Computed values

formula, space group, case, functional, result
palladium copper oxide (PdCuO₂), C2/m, -, PBEsol+DMFT, largest lasting moment of a d shell in the paramagnet 0.079 μB; largest instantaneous moment of a d shell 1.141 μB; mass enhancement of the quasiparticles 1.074
RhPt2Cu, Pmmm, on the lattice of CoPt2Cu, PBEsol+DMFT, largest lasting moment of a d shell in the paramagnet 0.211 μB; largest instantaneous moment of a d shell 1.253 μB; mass enhancement of the quasiparticles 1.113
TiNbWN3, P-6, -, PBEsol+DMFT, largest lasting moment of a d shell in the paramagnet 0.010 μB; largest instantaneous moment of a d shell 1.573 μB; mass enhancement of the quasiparticles 1.106
lithium yttrium nickel silicide (LiYNiSi), F4̄3m, on the lattice of LiYPdSi, PBEsol+DMFT, largest lasting moment of a d shell in the paramagnet 0.000 μB; largest instantaneous moment of a d shell 1.000 μB
Ca₂Co₄B₄ON, Cmmm, +1.2% uniaxial strain along [100], PBEsol+DMFT, largest lasting moment of a d shell in the paramagnet 0.188 μB; largest instantaneous moment of a d shell 1.407 μB; mass enhancement of the quasiparticles 1.454
calcium lanthanum ruthenium phosphide (CaLaRu₄P₄), Cmmm, -, PBEsol+DMFT, largest lasting moment of a d shell in the paramagnet 0.049 μB; largest instantaneous moment of a d shell 1.433 μB; mass enhancement of the quasiparticles 1.058
CrB4, Immm, +0.8% biaxial strain in the (001) plane, PBEsol+DMFT, largest lasting moment of a d shell in the paramagnet 0.061 μB; largest instantaneous moment of a d shell 1.786 μB; mass enhancement of the quasiparticles 1.111
W-Rh compound WRh₄, I4/mmm, -, PBEsol+DMFT, largest lasting moment of a d shell in the paramagnet 0.158 μB; largest instantaneous moment of a d shell 1.311 μB; mass enhancement of the quasiparticles 1.194